Simulation summary

Q: What does hybrid DFT (HSE06) give for ZnSrCs2Br6 in Fm-3m?
A: The computed direct gap Eg,dir is 4.134 eV.

Q: What does DFT (PBEsol) give for Al2GaInN4 in Amm2?
A: The computed direct gap Eg,dir is 1.633 eV.

Task: estimate the hybrid DFT (HSE06) result for Ga2Y2BN5 in Imm2.
Answer: computed direct gap Eg,dir 1.968 eV

Q: What does GLLB-SC give for ordered Mg0.5Hg0.5S in R3m?
A: The computed direct gap Eg,dir is 1.829 eV.

Q: What does evGW0@r²SCAN give for Al2GaP2N in Imm2?
A: The computed direct gap Eg,dir is 1.903 eV.

Task: estimate the hybrid DFT (HSE06) result for Be2Pb2SSe3 in P3m1.
Answer: computed direct gap Eg,dir 1.323 eV

Task: estimate the LC-ωPBE result for NaO in P63/mmc (at 3 GPa).
Answer: computed direct gap Eg,dir 9.960 eV

Task: estimate the HLE16 result for ordered Ga0.5Al0.5N in R3m (uniaxial [11-20] strain of +1%, laterally clamped).
Answer: computed direct gap Eg,dir 3.364 eV

Task: estimate the DD-RSH-CAM result for ringwoodite (magnesium orthosilicate) (uniaxial [111] strain of +3%, laterally clamped).
Answer: computed direct gap Eg,dir 8.764 eV
As measured, unstrained Mg2SiO4 (forsterite, Pnma) has a band gap of 8.8 eV (298 K, approximate value).

Q: What does DFT (PBEsol) give for ScTlF6 in R-3?
A: The computed direct gap Eg,dir is 4.165 eV.

Task: estimate the DD-r²SCANH result for PdCaO3 in R-3.
Answer: computed direct gap Eg,dir 3.003 eV

Q: What does hybrid DFT (HSE06) give for AlLaLi2O4 in I-42m (under biaxial strain of +2.4% in the (110) plane)?
A: The computed direct gap Eg,dir is 6.596 eV.

Q: What does HISS give for AlGa3PN3 in Pm (uniaxially strained by +0.8% along [100])?
A: The computed direct gap Eg,dir is 1.332 eV, the energy difference ΔE with respect to the unstrained lattice is 0.820 meV/atom and the uniaxial stress (tension positive) is 2.569 GPa.

Q: What does hybrid DFT (HSE06) give for AlB2N3 in Imm2?
A: The computed direct gap Eg,dir is 4.824 eV.

Q: What does hybrid DFT (HSE06) give for SrB2Te4 in Cccm?
A: The computed direct gap Eg,dir is 1.053 eV.

Q: What does DD-r²SCANH give for ScAg2BSe4 in I-4?
A: The computed direct gap Eg,dir is 2.870 eV.

Q: What does DD-RSH-CAM give for ScK2H5 in P4/mmm?
A: The computed direct gap Eg,dir is 5.877 eV.

Task: estimate the hybrid DFT (HSE06) result for ScAl5N6 in P-4m2 (-1.6% biaxial strain in the (110) plane).
Answer: computed direct gap Eg,dir 3.954 eV

Task: estimate the GW (G0W0@r²SCAN) result for Hf2CN4 in P-3m1.
Answer: computed direct gap Eg,dir 3.871 eV

Task: estimate the B1WC result for AlCdPSe in R3m.
Answer: computed direct gap Eg,dir 2.441 eV

Task: estimate the HISS result for BaSrAgBi in F-43m (+4.5% biaxial strain in the (111) plane).
Answer: computed direct gap Eg,dir 0.437 eV, energy difference ΔE with respect to the unstrained lattice 23.34 meV/atom and mean in-plane stress σ∥ (positive = tensile) 2.191 GPa

Task: estimate the evGW0@r²SCAN result for ordered Sr0.5Ca0.5O in P4/mmm (at the lattice parameters of CaCdO2).
Answer: computed direct gap Eg,dir 5.589 eV

Task: estimate the hybrid DFT (HSE06) result for AgRbH2Cl4 in I222.
Answer: computed direct gap Eg,dir 5.050 eV

Task: estimate the hybrid DFT (HSE06) result for ZnAgKS2 in P2/c (at the lattice parameters of KAgCdS2).
Answer: computed direct gap Eg,dir 3.408 eV

Task: estimate the N12 result for BiTlMgCl6 in P312.
Answer: computed direct gap Eg,dir 3.713 eV

Task: estimate the rVV10 result for rocksalt lead(II) selenide in Fm-3m ([110]–[001] shear strain: +2.25%).
Answer: computed direct gap Eg,dir 0.347 eV
In the lab, unstrained PbSe (rocksalt, Fm-3m) shows a smallest direct gap of 0.29 eV (300 K).

Q: What does DD-r²SCANH give for W2GaAlSc2O12 in P-3?
A: The computed direct gap Eg,dir is 4.735 eV.

Q: What does GFN1-xTB (tight binding) give for ordered Ge0.25Si0.75C in P-4m2 (uniaxially strained by +3% along [001])?
A: The computed direct gap Eg,dir is 2.403 eV.

Task: estimate the DD-r²SCANH result for TiPbSc2O6 in R3 (under biaxial strain of +1.2% in the (0001) plane).
Answer: computed direct gap Eg,dir 4.438 eV

Task: estimate the DFT (r2SCAN) result for ZnSc2GeN4 in I-4 (under biaxial strain of +1.6% in the (110) plane).
Answer: computed direct gap Eg,dir 3.211 eV

Task: estimate the hybrid DFT (HSE06) result for AgInCl4 in I-4 (on the lattice of NaInCl4) (remark: doubtful: it relaxed to a cell whose proportions differ from the given one's by over 8%).
Answer: computed direct gap Eg,dir 3.954 eV

Q: What does hybrid DFT (HSE06) give for InGa3P3Sb in P3m1?
A: The computed direct gap Eg,dir is 0.307 eV and the hole effective mass mh* harmonically averaged over directions is 0.190 m₀.